[r2SCAN+rVV10] Ti(NMe2)4 (TDMAT) adsorbed on the pristine Ta(110) surface, coverage 0.81 per nm², intact: shortest bond from adsorbate C to surface Ta = 2.79 Å, shortest bond from adsorbate H to surface Ta = 2.30 Å, shortest bond from adsorbate N to surface Ta = 2.22 Å, largest change in Ti-N bond length on adsorption = 0.183 Å, largest change in C-N bond length on adsorption = 0.035 Å, largest change in C-H bond length on adsorption = 0.020 Å
[r2SCAN+rVV10] Ga(CH3)3* on clean TaC(100), coverage 0.78 per nm², intact: shortest bond from adsorbate C to surface Ta = 2.66 Å, shortest bond from adsorbate Ga to surface C = 2.12 Å, largest change in Ga-C bond length on adsorption = 0.083 Å